Computed values

r²SCAN predicts that Rh₃Ga₂Al (#123) has a per-atom electron population of the occupied Rh(4d) states of 8.4, a Rh 4d-band center vs. E_F (occupied states) of -3.45 eV, a per-atom electron population of the occupied Ga(4s) states of 1.0, a Ga 4s-band center vs. E_F (occupied states) of -8.48 eV, a per-atom electron population of the occupied Ga(4p) states of 2.1 and a Ga 4p-band center vs. E_F (occupied states) of -5.06 eV. r²SCAN predicts that La3FeSi3 (C2/m) has a per-atom electron population of the occupied Si(3p) states of 2.9 and a Si 3p-band center vs. E_F (occupied states) of -2.48 eV. r²SCAN predicts that LiScPdIn (F-43m) has a per-atom electron population of the occupied Sc(3d) states of 1.7, a Sc 3d-band center vs. E_F (occupied states) of -1.64 eV, a per-atom electron population of the occupied Pd(4d) states of 9.3, a Pd 4d-band center vs. E_F (occupied states) of -3.24 eV, a per-atom electron population of the occupied In(5s) states of 1.2 and an In 5s-band center vs. E_F (occupied states) of -5.81 eV. r²SCAN predicts that La₂MgRh₅B₂ (#127) has a per-atom electron population of the occupied B(2p) states of 2.3 and a B 2p-band center vs. E_F (occupied states) of -3.97 eV. r²SCAN gives tetragonal ADA (monoammonium arsenate) a per-atom electron population of the occupied N(2p) states of 4.2, a barycentre of the filled part of the N 2p band referenced to the valence band edge E_v of -6.51 eV, a per-atom electron population of the occupied H(1s) states of 0.4, a barycentre of the filled part of the H 1s band referenced to the valence band edge E_v of -6.44 eV, a per-atom electron population of the occupied As(4s) states of 0.6 and a barycentre of the filled part of the As 4s band referenced to the valence band edge E_v of -8.23 eV. r2SCAN+U predicts that Ba₂LaWO₆ (#14) has a per-atom electron population of the occupied W(5d) states of 3.2, a barycentre of the filled part of the W 5d band referenced to the valence band edge E_v of -5.17 eV, a per-atom electron population of the occupied O(2p) states of 5.0 and a barycentre of the filled part of the O 2p band referenced to the valence band edge E_v of -3.96 eV. r²SCAN predicts that RhPdSn (P63/mmc) has a per-atom electron population of the occupied Sn(5p) states of 2.5 and a Sn 5p-band center vs. E_F (occupied states) of -4.04 eV. r²SCAN predicts that Mn₃Au₁₁ (#12) has a per-atom electron population of the occupied Mn(3d) states of 5.5, a Mn 3d-band center vs. E_F (occupied states) of -3.47 eV, a per-atom electron population of the occupied Au(5d) states of 9.7 and an Au 5d-band center vs. E_F (occupied states) of -4.62 eV. r2SCAN+U gives FeGaSbO6 (C2/c) a per-atom electron population of the occupied Sb(5s) states of 0.7, a barycentre of the filled part of the Sb 5s band referenced to the valence band edge E_v of -7.98 eV, a per-atom electron population of the occupied Sb(5p) states of 1.0, a barycentre of the filled part of the Sb 5p band referenced to the valence band edge E_v of -4.50 eV, a per-atom electron population of the occupied O(2p) states of 5.0 and a barycentre of the filled part of the O 2p band referenced to the valence band edge E_v of -2.62 eV. r²SCAN predicts that NiZn₅ (#189) has a per-atom electron population of the occupied Ni(3d) states of 9.1, a Ni 3d-band center vs. E_F (occupied states) of -1.65 eV, a per-atom electron population of the occupied Zn(3d) states of 10 and a Zn 3d-band center vs. E_F (occupied states) of -7.82 eV. r²SCAN predicts that Y₂Ni₂Al (#15) has a per-atom electron population of the occupied Y(4d) states of 2.1, an Y 4d-band center vs. E_F (occupied states) of -2.17 eV, a per-atom electron population of the occupied Ni(3d) states of 8.9, a Ni 3d-band center vs. E_F (occupied states) of -2.03 eV, a per-atom electron population of the occupied Al(3p) states of 2.5 and an Al 3p-band center vs. E_F (occupied states) of -2.48 eV. r²SCAN gives LaCoSb₃ (#57) a per-atom electron population of the occupied La(5d) states of 2.2, a La 5d-band center vs. E_F (occupied states) of -2.68 eV, a per-atom electron population of the occupied La(4f) states of 0.2, a La 4f-band center vs. E_F (occupied states) of -1.56 eV, a per-atom electron population of the occupied Co(3d) states of 8.0 and a Co 3d-band center vs. E_F (occupied states) of -1.78 eV. r²SCAN predicts that FeCo₄Ga (#12) has a per-atom electron population of the occupied Fe(3d) states of 6.7, a Fe 3d-band center vs. E_F (occupied states) of -3.32 eV, a per-atom electron population of the occupied Co(3d) states of 7.8, a Co 3d-band center vs. E_F (occupied states) of -2.92 eV, a per-atom electron population of the occupied Ga(4s) states of 1.2 and a Ga 4s-band center vs. E_F (occupied states) of -7.83 eV. r²SCAN predicts that Pt2GaSb (P-6m2) has a per-atom electron population of the occupied Sb(5s) states of 1.6, a Sb 5s-band center vs. E_F (occupied states) of -10.06 eV, a per-atom electron population of the occupied Sb(5p) states of 3.1 and a Sb 5p-band center vs. E_F (occupied states) of -4.44 eV. r²SCAN predicts that TlOs(PO₄)₂ (#147) has a per-atom electron population of the occupied P(3p) states of 1.1, a barycentre of the filled part of the P 3p band referenced to the valence band edge E_v of -6.07 eV, a per-atom electron population of the occupied O(2p) states of 5.0 and a barycentre of the filled part of the O 2p band referenced to the valence band edge E_v of -3.98 eV. r²SCAN gives Ca₂Ni₂Al₃ (#12) a per-atom electron population of the occupied Ni(3d) states of 9.0, a Ni 3d-band center vs. E_F (occupied states) of -1.95 eV, a per-atom electron population of the occupied Al(3p) states of 2.7 and an Al 3p-band center vs. E_F (occupied states) of -2.78 eV. r2SCAN+U gives Tl2U3MoO12 (C2/m) a per-atom electron population of the occupied U(5f) states of 2.4, a barycentre of the filled part of the U 5f band referenced to the valence band edge E_v of -3.06 eV, a per-atom electron population of the occupied Mo(4d) states of 3.6, a barycentre of the filled part of the Mo 4d band referenced to the valence band edge E_v of -3.72 eV, a per-atom electron population of the occupied O(2p) states of 4.6 and a barycentre of the filled part of the O 2p band referenced to the valence band edge E_v of -3.32 eV. r²SCAN gives CaAg₄Au (#216) a per-atom electron population of the occupied Ag(4d) states of 9.9, an Ag 4d-band center vs. E_F (occupied states) of -5.03 eV, a per-atom electron population of the occupied Au(5d) states of 9.8 and an Au 5d-band center vs. E_F (occupied states) of -4.02 eV. r²SCAN gives Ag₄ZnGa₄ (#139) a per-atom electron population of the occupied Ag(4d) states of 9.8, an Ag 4d-band center vs. E_F (occupied states) of -5.43 eV, a per-atom electron population of the occupied Zn(3d) states of 10, a Zn 3d-band center vs. E_F (occupied states) of -7.93 eV, a per-atom electron population of the occupied Ga(4s) states of 1.3 and a Ga 4s-band center vs. E_F (occupied states) of -5.98 eV. r2SCAN+rVV10 predicts that C10H16N2O3S4 (C2/c) has a per-atom electron population of the occupied C(2p) states of 2.8, a barycentre of the filled part of the C 2p band referenced to the valence band edge E_v of -5.46 eV, a per-atom electron population of the occupied H(1s) states of 0.6, a barycentre of the filled part of the H 1s band referenced to the valence band edge E_v of -5.92 eV, a per-atom electron population of the occupied O(2p) states of 4.7 and a barycentre of the filled part of the O 2p band referenced to the valence band edge E_v of -5.43 eV. r2SCAN+U predicts that La2Co2O5 (Pnma) has a per-atom electron population of the occupied La(5d) states of 1.2, a barycentre of the filled part of the La 5d band referenced to the valence band edge E_v of -3.58 eV, a per-atom electron population of the occupied La(4f) states of 0.2, a barycentre of the filled part of the La 4f band referenced to the valence band edge E_v of -2.52 eV, a per-atom electron population of the occupied Co(3d) states of 7.2 and a barycentre of the filled part of the Co 3d band referenced to the valence band edge E_v of -2.90 eV. r2SCAN+U predicts that Rb₃Pu₂Br₈ (#12) has a per-atom electron population of the occupied Rb(4p) states of 6.0, a Rb 4p-band center vs. E_F (occupied states) of -12.32 eV, a per-atom electron population of the occupied Pu(6d) states of 1.5, a per-atom electron population of the occupied Pu(5f) states of 5.6, a Pu 5f-band center vs. E_F (occupied states) of -1.39 eV and a per-atom electron population of the occupied Br(4p) states of 5.5. r²SCAN gives Nb₂RuPtSn₂ (#122) a per-atom electron population of the occupied Nb(4d) states of 4.1, a barycentre of the filled part of the Nb 4d band referenced to the valence band edge E_v of -1.96 eV, a per-atom electron population of the occupied Ru(4d) states of 7.4, a barycentre of the filled part of the Ru 4d band referenced to the valence band edge E_v of -2.19 eV, a per-atom electron population of the occupied Pt(5d) states of 8.8 and a barycentre of the filled part of the Pt 5d band referenced to the valence band edge E_v of -4.11 eV. r²SCAN predicts that Sr₃PdSn₃Ge₂ (#189) has a per-atom electron population of the occupied Ge(4s) states of 1.7, a Ge 4s-band center vs. E_F (occupied states) of -8.13 eV, a per-atom electron population of the occupied Ge(4p) states of 3.4 and a Ge 4p-band center vs. E_F (occupied states) of -2.05 eV.